{"compound": "Fr2SeCl6", "space_group": "Fm-3m", "method": "r²SCAN+rVV10", "distance to the next valence band [eV]": 0.31}
{"compound": "Se3SrZr", "space_group": "No. 62", "method": "r²SCAN+rVV10", "distance to the next valence band [eV]": 0.10}